First-principles data

crystal, case, functional, remark, result
short-circuited Mo(110)/wurtzite Al0.67Sc0.33N(0001)/Mo(110) capacitor, "8 cation planes thick, ordered alloy with zigzag chains of the rarer cation, bcc Mo strained to fit the film, abrupt single-domain model, with Sc in place of all the outermost cations at its top interface", RPBE on r2SCAN+rVV10 geometries, "not checked against measurements; carriers spilled into the film in r2SCAN+rVV10, so barriers and fields reflect a pinned band edge, not the interface", difference in average electron barrier height of the two interfaces (polarization up minus down) 0.94 eV
FE Hf0.5Zr0.5O2(111) (Pca2_1) between (111)-oriented iridium plates with no voltage across them, "6 cation planes thick, ordered alloy, fcc Ir strained to fit the film, abrupt single-domain model, polarization counted from cubic fluorite, with 1/2 O added for each outermost cation at its top interface", LDA on r2SCAN+rVV10 geometries, not checked against measurements, difference in average electron barrier height of the two interfaces (polarization up minus down) -0.17 eV; areal energy difference ΔE/A (polarised up minus polarised down) -0.57 J m-2
short-circuited TiN(111)/Pca2_1-Hf0.5Zr0.5O2(001)/TiN(111) heterostructure with each electrode terminated by its Ti plane, "8 cation planes thick, ordered alloy, rock-salt TiN strained to fit the film, abrupt single-domain model, polarization counted from cubic fluorite, with 1/2 O removed and 1/2 N added for each outermost cation at its top interface", r2SCAN+rVV10, not checked against measurements, difference in average electron barrier height of the two interfaces (polarization up minus down) 0.00 eV; areal energy difference ΔE/A (polarised up minus polarised down) -0.13 J m-2; top electrode (TE) bias at which neither polarisation direction is energetically favoured (first-order approximation) 0.14 V
"short-circuited CoSi2/o-Hf0.5Zr0.5O2/CoSi2 heterostructure (polar Pca2_1 phase, Si-terminated electrodes, all layers (001)-oriented)", "8 cation planes thick, ordered alloy, fluorite-type CoSi2 strained to fit the film, abrupt single-domain model, polarization counted from cubic fluorite, with 1/2 O added for each outermost cation at its top interface", LDA on r2SCAN+rVV10 geometries, not checked against measurements; the electrode is strained by up to 5.1%, difference in average electron barrier height of the two interfaces (polarization up minus down) -0.77 eV; areal energy difference ΔE/A (polarised up minus polarised down) -0.03 J m-2
FE Hf0.5Zr0.5O2(111) (Pca2_1) between (111)-oriented rhodium plates with no voltage across them, "6 cation planes thick, ordered alloy, fcc Rh strained to fit the film, abrupt single-domain model, polarization counted from cubic fluorite, with 1/2 N added for each outermost cation at its top interface", RPBE on r2SCAN+rVV10 geometries, not checked against measurements, difference in average electron barrier height of the two interfaces (polarization up minus down) -0.17 eV; areal energy difference ΔE/A (polarised up minus polarised down) -0.10 J m-2
(001)-oriented polar orthorhombic Hf0.5Zr0.5O2 (space group Pca2_1) between short-circuited (110)-oriented molybdenum electrodes, "8 cation layers thick, ordered alloy, bcc Mo strained to match the film, abrupt single-domain model, polarization referenced to cubic fluorite, 1/2 O added per outermost cation at the top interface", r2SCAN+rVV10, not checked against measurements, difference in average electron barrier height of the two interfaces (polarization up minus down) 0.13 eV
(0001)-oriented wurtzite-type Al0.67Sc0.33N between Ru(0001) electrodes at zero bias, "8 cation planes thick, ordered alloy with zigzag chains of the rarer cation, hcp Ru strained to fit the film, abrupt single-domain model, with 1 N added for each outermost cation at its top interface", r2SCAN+rVV10, not checked against measurements, difference in average electron barrier height of the two interfaces (polarization up minus down) -0.28 eV; areal energy difference ΔE/A (polarised up minus polarised down) -2.74 J m-2; top electrode (TE) bias at which neither polarisation direction is energetically favoured (first-order approximation) 1.31 V